Computed values

| crystal | symmetry | case | method | remark | overall reaction energy per atom removed [eV] |
|---|---|---|---|---|---|
| SnF4 (001) | - | reaction Sn* + 4 F* + Ga(NMe2)3(g) → Sn vacancy + SnF3(NMe2)(g) + GaF(NMe2)2(g) at a top Sn atom (originally bonded to 6 F), 1.65 nm² cell | RPBE//r²SCAN+rVV10 | r2SCAN+rVV10 missed its lab check on which materials etch | 0.95 |
| ScF3 bulk phase | Pm-3m | etch reaction ScF3(s) + HBr(g) → ScF2Br(g) + HF(g) | r²SCAN+rVV10 | - | 3.82 |
| NiF2 (110) | - | reaction Ni* + 2 F* + Hacac(g) → Ni vacancy + NiF(acac)(g) + HF(g) at a top Ni atom (originally bonded to 5 F), 1.20 nm² cell | RPBE//r²SCAN+rVV10 | r2SCAN+rVV10 missed its lab check on which materials etch | 2.16 |
| bulk NiCl2 | R-3m | etch reaction NiCl2(s) + 2 CH3CN(g) → NiCl2(CH3CN)2(g) | RPBE//r²SCAN+rVV10 | only r2SCAN+rVV10 has a lab check's verdict; another spin state is close in energy | 0.00 |